Computed values

crystal, symmetry, case, method, remark, result
Zr6Ti10PN15, C222, -, OFR2, -, DOS near EF (about ±0.4 eV) 0.430 states/eV per atom
HoTlS2, R-3m, -, PBEsol, not the ground state, volume per atom 24.7 Å3/atom
BaSrBiCl, Cm, -, LDA, -, effective mass of electrons 0.16 m_0
In5Al, "Cmmm, No. 65", -, r2SCAN+SOC, doubtful, DOS near EF (about ±0.4 eV) 0.451 states/eV per atom
Ag3AsS4, "Pmn21, No. 31", "(100) surface, film thickness 3.9 Å", PET-OMat-S (machine-learned potential), -, γ_surf 0.31 J/m2
V4WRu, -, "(110) film, thickness ≈ 8 Å", HSE12, -, DOS near EF (about ±0.2 eV) 0.536 states/eV per atom
FePt2Zn, P4/mmm, "(110) surface, 7.8 Å film", HSE06, -, DOS near EF (about ±0.2 eV) 0.270 states/eV per atom; max. atomic spin moment ms 3.505 Bohr magnetons
L12 CrPt3, "Pm-3m, No. 221", "(311) surface, film thickness 5.8 Å", HISS, doubtful: it includes the strain energy of another functional's geometry, γ_surf 1.88 J/m2